Calculated properties

BeZnTe2 in I-42d was studied in DFT (PBEsol), where its volume equals 24.8 Å³ per atom. ReNiSn in F4̄3m, No. 216 was studied in WC, where its density of states within about 0.2 eV of the Fermi level equals 1.254 states/eV per atom, its mean Fermi velocity equals 2.193 10⁵ m/s, its spin polarisation near the Fermi level equals -41.36 % and its largest spin moment on one atom equals 1.395 μB. MgLi₂TiS₄ in I4̄2m, No. 121 was studied in r²SCAN-L, where its volume equals 20.9 Å³ per atom. Within hybrid DFT (HSE06), In₂Al₃AsP₄ in R3m, No. 160 (under biaxial strain of -1.6% in the (0001) plane) is found to have a volume of 22.4 Å³ per atom.